Calculated properties

WSSe (P-3m1)
functional: optB88-vdW
CBM effective mass: 0.52 mₑ

InAl3GaSb5 (Pm)
functional: PBEsol
CBM effective mass: 0.13 mₑ